Ti(0001) on CaF2(110) (fluorite structure) by r2SCAN+rVV10 with HSE06 band edges => n-type Schottky barrier height 2.74 eV
body-centered cubic K (100) deposited on cubic NaF (100) by r2SCAN+rVV10 (remark: this method failed a lab check: work of separation) => ideal work of separation (W_sep) 0.0939 J/m²
F-43m CuI(110) on Pbam Ca2SnO4(010) by r2SCAN+rVV10 with HSE06 band edges => valence band offset (CuI relative to Ca2SnO4) 2.42 eV, conduction band offset (CuI relative to Ca2SnO4) 0.497 eV
Fm-3m Li2S(111) on R-3m KHoS2(0001) by r2SCAN+rVV10 => ideal work of separation (W_sep) 0.430 J/m², minimum interfacial distance 2.59 Å, dipole-induced potential shift at the interface 1.72 eV
In4GaN5 (Cmc21) by DFT-r2SCAN => net magnetization 0.00 μ_B/atom
BeGa2SiAs4 (I-4) by DFT-r2SCAN => net magnetization 0.00 μ_B/atom
orthorhombic Sr3GeO (010)/monoclinic Nb2O5 (111) interface by r2SCAN+rVV10 with HSE06 band edges => valence band offset (Sr3GeO relative to Nb2O5) 4.03 eV, conduction band offset (Sr3GeO relative to Nb2O5) 0.579 eV
Pm-3m HoTl(111) on Pmc21 AlGaN2(010) [wurtzite (10-10)] by r2SCAN+rVV10 => minimum interfacial distance 2.24 Å, dipole-induced potential shift at the interface -1.24 eV